{"compound": "gas-phase formation of Hf(C2H5)2F2 and Zn(C2H5)F from Hf(C2H5)F3 and Zn(C2H5)2 via ligand exchange", "method": "collision-limit rate theory on ωB97M-V//ωB97X-D3(BJ)", "remark": "not checked against measurements; no saddle was found, and the real rate may be far lower", "log10 of an upper bound on the high-pressure-limit rate coefficient in cm³ molecule⁻¹ s⁻¹ at 100 °C": -25.4, "log10 of an upper bound on the high-pressure-limit rate coefficient in cm³ molecule⁻¹ s⁻¹ at 200 °C": -22.0, "log10 of an upper bound on the high-pressure-limit rate coefficient in cm³ molecule⁻¹ s⁻¹ at 300 °C": -19.8, "log10 of an upper bound on the high-pressure-limit rate coefficient in cm³ molecule⁻¹ s⁻¹ at 400 °C": -18.2}
{"compound": "gas-phase formation of InH2Cl and BH2Cl from InHCl2 and BH3 via ligand exchange", "method": "collision-limit rate theory on PW6B95-D3(BJ)//ωB97X-D3(BJ)", "remark": "not checked against measurements; no saddle was found, and the real rate may be far lower", "log10 of an upper bound on the high-pressure-limit rate coefficient in cm³ molecule⁻¹ s⁻¹ at 100 °C": -9.9, "log10 of an upper bound on the high-pressure-limit rate coefficient in cm³ molecule⁻¹ s⁻¹ at 200 °C": -9.7, "log10 of an upper bound on the high-pressure-limit rate coefficient in cm³ molecule⁻¹ s⁻¹ at 300 °C": -9.6, "log10 of an upper bound on the high-pressure-limit rate coefficient in cm³ molecule⁻¹ s⁻¹ at 400 °C": -9.5}
{"compound": "gas-phase formation of Rh(CH3)(CO)2 and Ga(CH2CHCH2)(CH3)2 from Rh(CH2CHCH2)(CO)2 and Ga(CH3)3 via ligand exchange", "method": "collision-limit rate theory on ωB97M-V//ωB97X-D3(BJ)", "remark": "not checked against measurements; no saddle was found, and the real rate may be far lower", "log10 of an upper bound on the high-pressure-limit rate coefficient in cm³ molecule⁻¹ s⁻¹ at 100 °C": -30.2, "log10 of an upper bound on the high-pressure-limit rate coefficient in cm³ molecule⁻¹ s⁻¹ at 200 °C": -25.4, "log10 of an upper bound on the high-pressure-limit rate coefficient in cm³ molecule⁻¹ s⁻¹ at 300 °C": -22.3, "log10 of an upper bound on the high-pressure-limit rate coefficient in cm³ molecule⁻¹ s⁻¹ at 400 °C": -20.1}
{"compound": "protonolysis reaction HfHCl3(g) + H2(g) → HfH2Cl2(g) + HCl(g)", "method": "collision-limit rate theory on r2SCAN-D4//ωB97X-D3(BJ)", "remark": "the same calculation in ωB97M-V missed its lab check on rates; no saddle was found, and the real rate may be far lower", "log10 of an upper bound on the high-pressure-limit rate coefficient in cm³ molecule⁻¹ s⁻¹ at 100 °C": -37.1, "log10 of an upper bound on the high-pressure-limit rate coefficient in cm³ molecule⁻¹ s⁻¹ at 200 °C": -30.9, "log10 of an upper bound on the high-pressure-limit rate coefficient in cm³ molecule⁻¹ s⁻¹ at 300 °C": -26.8, "log10 of an upper bound on the high-pressure-limit rate coefficient in cm³ molecule⁻¹ s⁻¹ at 400 °C": -23.9}
{"compound": "the gas-phase protolysis CoCl2 + (CH3)3CNH2 → Co((CH3)3CNH)Cl + HCl", "method": "collision-limit rate theory on r2SCAN-D4//ωB97X-D3(BJ)", "remark": "the same calculation in ωB97M-V missed its lab check on rates; no saddle was found, and the real rate may be far lower; the pair may be trapped as a complex", "log10 of an upper bound on the high-pressure-limit rate coefficient in cm³ molecule⁻¹ s⁻¹ at 100 °C": -19.3, "log10 of an upper bound on the high-pressure-limit rate coefficient in cm³ molecule⁻¹ s⁻¹ at 200 °C": -17.3, "log10 of an upper bound on the high-pressure-limit rate coefficient in cm³ molecule⁻¹ s⁻¹ at 300 °C": -15.9, "log10 of an upper bound on the high-pressure-limit rate coefficient in cm³ molecule⁻¹ s⁻¹ at 400 °C": -15.0}
{"compound": "gas-phase formation of YCl2I and AlClI2 from YCl3 and AlI3 via ligand exchange", "method": "collision-limit rate theory on PBE0-D3(BJ)//ωB97X-D3(BJ)", "remark": "not checked against measurements; no saddle was found, and the real rate may be far lower; the pair may be trapped as a complex", "log10 of an upper bound on the high-pressure-limit rate coefficient in cm³ molecule⁻¹ s⁻¹ at 100 °C": -9.8, "log10 of an upper bound on the high-pressure-limit rate coefficient in cm³ molecule⁻¹ s⁻¹ at 200 °C": -9.7, "log10 of an upper bound on the high-pressure-limit rate coefficient in cm³ molecule⁻¹ s⁻¹ at 300 °C": -9.7, "log10 of an upper bound on the high-pressure-limit rate coefficient in cm³ molecule⁻¹ s⁻¹ at 400 °C": -9.6}
{"compound": "gas-phase ligand exchange Ni(tmeda)Cl2 + Al(CH3)3 → Ni(tmeda)(CH3)Cl + Al(CH3)2Cl", "system": "tmeda: tetramethylethylenediamine", "method": "collision-limit rate theory on ωB97M-V//ωB97X-D3(BJ)", "remark": "not checked against measurements; no saddle was found, and the real rate may be far lower; a ground state's spin is unsure", "log10 of an upper bound on the high-pressure-limit rate coefficient in cm³ molecule⁻¹ s⁻¹ at 100 °C": -12.7, "log10 of an upper bound on the high-pressure-limit rate coefficient in cm³ molecule⁻¹ s⁻¹ at 200 °C": -11.8, "log10 of an upper bound on the high-pressure-limit rate coefficient in cm³ molecule⁻¹ s⁻¹ at 300 °C": -11.2, "log10 of an upper bound on the high-pressure-limit rate coefficient in cm³ molecule⁻¹ s⁻¹ at 400 °C": -10.8}